First-principles data

At the r2SCANh level, SrMg7Zn4O12 [P3m1] shows a total magnetic moment per atom of 0.0 Bohr magnetons per atom.

According to r2SCAN, CaMg2P2 [P-3m1] has a ΔEf of -1.1 eV/atom.

At the r2SCAN+rVV10 level, ZrGeSb [P4/nmm] shows a ΔEf of -0.7 eV/atom.

According to r2SCAN, Co5Si2B [I4/mcm] has a total magnetic moment per atom of 0.6 Bohr magnetons per atom.

At the r2SCAN+rVV10 level, AgCu2AsTe4 [I-4] (elements: metals) shows a lowest formation energy of an AB + BA antisite defect pair of -0.19 eV.

At the r2SCAN level, Ca2AgTaO6 [P2_1/m] shows a ΔEf of -2.5 eV/atom.

At the r2SCAN+rVV10 level, ordered GeSe0.5S0.5 [P2_1/m] shows a ΔEf of -0.2 eV/atom.

At the HSE06 level, Ga32Al15O69(BO3) [P3] shows a calculated band-gap energy (incl. SOC) of 5.16 eV.